DFT results

ZnIr2Ta (space group I4/mmm, No. 139) | r2SCAN | Ta 5d orbital occupancy per atom: 4.0 | normalized first moment of the occupied Ta 5d projected density of states about E_F: -3.72 eV | Ir 5d orbital occupancy per atom: 8.1 | normalized first moment of the occupied Ir 5d projected density of states about E_F: -3.35 eV | Zn 3d orbital occupancy per atom: 9.9 | normalized first moment of the occupied Zn 3d projected density of states about E_F: -7.59 eV
InZnSbF6 (space group P3, No. 143) | r2SCAN+rVV10 | Zn 3d orbital occupancy per atom: 10 | VBM-referenced center of mass of the occupied Zn 3d partial DOS: -5.46 eV | In 5s orbital occupancy per atom: 1.8 | VBM-referenced center of mass of the occupied In 5s partial DOS: -1.00 eV | In 5p orbital occupancy per atom: 0.5 | VBM-referenced center of mass of the occupied In 5p partial DOS: -4.31 eV